DFT results

[AM05] AlN in P42/mnm, (110) surface, 5.6 Å film: conduction band minimum below the vacuum level = 4.09 eV; vs expt.: AlN (phase not stated): electron affinity = 1.9 eV (clean surface, approximate)
[SOGGA] Co8P8Te5Se3 in P1: mixing energy relative to CoPSe and CoPTe in the Pbca structure = 19.98 meV atom⁻¹
[optPBE-vdW] Hf2Ni4ZnIn in P-3m1, (10-10) surface, 10.8 Å film: electronic density of states near the Fermi level (within about 0.2 eV) = 0.574 states/eV per atom
[OFR2] La2Ru3Ni in R-3m, #166, V_Ni⁰, 24-atom cell: electronic density of states near the Fermi level (within about 0.4 eV) = 0.934 states/eV per atom